Simulation summary

Within DFT-r2SCAN, ordered NiGa0.5Al1.5 [P-4m2] is found to have an interband ε2 (0.5 eV) of 53, an interband ε2 (0.75 eV) of 33, an interband ε2 (1 eV) of 13, an interband ε2 (1.25 eV) of 6.6, an interband ε2 (1.5 eV) of 4.3 and an interband ε2 (2 eV) of 6.0. AgCuSc2 [P4/mmm] was studied in DFT-r2SCAN, where its interband ε2 (3 eV) equals 8.3 and its interband ε2 (5 eV) equals 7.9. Sc8CP3Se4 [R-3m] was studied in DFT-r2SCAN, where its interband ε2 (3 eV) equals 8.1 and its interband ε2 (5 eV) equals 10. MgHfPd4Zn2 [P4/mmm] was studied in DFT-r2SCAN, where its interband ε2 (0.5 eV) equals 56, its interband ε2 (0.75 eV) equals 31, its interband ε2 (1 eV) equals 20, its interband ε2 (1.25 eV) equals 12, its interband ε2 (1.5 eV) equals 12 and its interband ε2 (2 eV) equals 12. Li4RhIn [P21/m] was studied in DFT-r2SCAN, where its interband ε2 (0.5 eV) equals 46, its interband ε2 (0.75 eV) equals 31, its interband ε2 (1 eV) equals 35, its interband ε2 (1.25 eV) equals 26, its interband ε2 (1.5 eV) equals 21 and its interband ε2 (2 eV) equals 13. Ag4Pd2La3 [C2/m] was studied in DFT-r2SCAN, where its interband ε2 (3 eV) equals 9.9 and its interband ε2 (5 eV) equals 6.3. Within DFT-r2SCAN, AuCuO2 [P63/mmc] is found to have an interband ε2 (3 eV) of 6.9 and an interband ε2 (5 eV) of 6.2. Rh4RuZr5 [P4/mmm] was studied in DFT-r2SCAN, where its interband ε2 (0.5 eV) equals 62, its interband ε2 (0.75 eV) equals 34, its interband ε2 (1 eV) equals 23, its interband ε2 (1.25 eV) equals 18, its interband ε2 (1.5 eV) equals 13 and its interband ε2 (2 eV) equals 12. Within DFT-r2SCAN, Ca6ZnGa5 [Cmmm] is found to have an interband ε2 (0.5 eV) of 24, an interband ε2 (0.75 eV) of 11, an interband ε2 (1 eV) of 10, an interband ε2 (1.25 eV) of 15, an interband ε2 (1.5 eV) of 18 and an interband ε2 (2 eV) of 11. Within DFT-r2SCAN, Pt6Pd2B [Fm-3m] is found to have an interband ε2 (3 eV) of 9.4 and an interband ε2 (5 eV) of 5.8. tetragonal Mn2Sb [P4/nmm] was studied in DFT-r2SCAN, where its interband ε2 (0.5 eV) equals 14, its interband ε2 (0.75 eV) equals 15, its interband ε2 (1 eV) equals 18, its interband ε2 (1.25 eV) equals 18, its interband ε2 (1.5 eV) equals 24 and its interband ε2 (2 eV) equals 17. MnSrAs2 [P4/nmm] was studied in DFT-r2SCAN, where its interband ε2 (3 eV) equals 7.7 and its interband ε2 (5 eV) equals 8.0. Within DFT-r2SCAN, Ni9Mn2Ge [P4/mmm] is found to have an interband ε2 (3 eV) of 16 and an interband ε2 (5 eV) of 6.2. PdCrV2 [P4/mmm] was studied in DFT-r2SCAN, where its interband ε2 (3 eV) equals 21 and its interband ε2 (5 eV) equals 11. Within DFT-r2SCAN, Mo2TaB4 [Immm] is found to have an interband ε2 (3 eV) of 12 and an interband ε2 (5 eV) of 13. Y3Al4Si2 [P-62m] was studied in DFT-r2SCAN, where its interband ε2 (0.5 eV) equals 39, its interband ε2 (0.75 eV) equals 36, its interband ε2 (1 eV) equals 33, its interband ε2 (1.25 eV) equals 29, its interband ε2 (1.5 eV) equals 31 and its interband ε2 (2 eV) equals 30. Within DFT-r2SCAN, PdRh3La2Ge4 [P-4m2] is found to have an interband ε2 (3 eV) of 9.5 and an interband ε2 (5 eV) of 8.0. Al3Ag2 [P-1] was studied in DFT-r2SCAN, where its interband ε2 (3 eV) equals 12 and its interband ε2 (5 eV) equals 2.8. Within DFT-r2SCAN, Mg3InSn2 [C2/c] is found to have an interband ε2 (0.5 eV) of 113, an interband ε2 (0.75 eV) of 78, an interband ε2 (1 eV) of 62, an interband ε2 (1.25 eV) of 49, an interband ε2 (1.5 eV) of 44 and an interband ε2 (2 eV) of 34. In2Ca3 [C2/c] was studied in DFT-r2SCAN, where its interband ε2 (0.5 eV) equals 39, its interband ε2 (0.75 eV) equals 35, its interband ε2 (1 eV) equals 33, its interband ε2 (1.25 eV) equals 41, its interband ε2 (1.5 eV) equals 23 and its interband ε2 (2 eV) equals 12. WC-type MoN [P-6m2] was studied in DFT-r2SCAN, where its interband ε2 (3 eV) equals 8.0 and its interband ε2 (5 eV) equals 9.0. Sr2RhZn4Ga3 [P-4m2] was studied in DFT-r2SCAN, where its interband ε2 (3 eV) equals 10 and its interband ε2 (5 eV) equals 6.0. Within DFT-r2SCAN, CuRh2Sr [R3m] is found to have an interband ε2 (3 eV) of 11 and an interband ε2 (5 eV) of 4.8. TaO2 [Pbca] was studied in DFT-r2SCAN, where its interband ε2 (0.5 eV) equals 2.6, its interband ε2 (0.75 eV) equals 2.2, its interband ε2 (1 eV) equals 2.0, its interband ε2 (1.25 eV) equals 2.9, its interband ε2 (1.5 eV) equals 3.9 and its interband ε2 (2 eV) equals 14. V2Zr2C3 [C2/m] was studied in DFT-r2SCAN, where its interband ε2 (3 eV) equals 11 and its interband ε2 (5 eV) equals 11. Pd8Au2As [P4/mmm] was studied in DFT-r2SCAN, where its interband ε2 (3 eV) equals 10 and its interband ε2 (5 eV) equals 5.0. Ga6NbZr [P4/mmm] was studied in DFT-r2SCAN, where its interband ε2 (0.5 eV) equals 27, its interband ε2 (0.75 eV) equals 24, its interband ε2 (1 eV) equals 19, its interband ε2 (1.25 eV) equals 19, its interband ε2 (1.5 eV) equals 23 and its interband ε2 (2 eV) equals 22. Within DFT-r2SCAN, Au5Ag4Pt2 [C2/m] is found to have an interband ε2 (0.5 eV) of 98, an interband ε2 (0.75 eV) of 45, an interband ε2 (1 eV) of 24, an interband ε2 (1.25 eV) of 19, an interband ε2 (1.5 eV) of 17 and an interband ε2 (2 eV) of 12. Within DFT-r2SCAN, Ni9CaSi2 [I41/amd] is found to have an interband ε2 (3 eV) of 10 and an interband ε2 (5 eV) of 5.8. ordered Sr0.5Ca0.5Au [P4/mmm] was studied in DFT-r2SCAN, where its interband ε2 (3 eV) equals 9.7 and its interband ε2 (5 eV) equals 5.1. Within DFT-r2SCAN, Sc6C2O [C2/m] is found to have an interband ε2 (3 eV) of 7.0 and an interband ε2 (5 eV) of 6.7. Within DFT-r2SCAN, Ba2CaPt4Sn3 [P-4m2] is found to have an interband ε2 (3 eV) of 9.9 and an interband ε2 (5 eV) of 5.6.